Be2SnSiP4 [I-4], Ga substituting for Si, 1 in 5 by r2SCAN+rVV10 (remark: doubtful: it includes the strain energy of another functional's geometry) => ΔE_sub 0.61 eV